Q: What does r2SCAN+rVV10 shifted to the HSE06 gap give for rubidium lithium neodymium selenide (RbLiNd2Se4) (Cmcm, no. 63) (remark: 4f levels left out)?
A: The calculated absorption threshold measured from the band-gap energy is 0.45 eV, the direct-transition absorption onset at α = 10 × 10⁴ cm⁻¹ is 3.08 eV, the α_dir(589 nm) is 0.00 per μm and the theoretical maximum power conversion efficiency of a 0.5 μm thick solar cell from direct absorption is 9.0 %.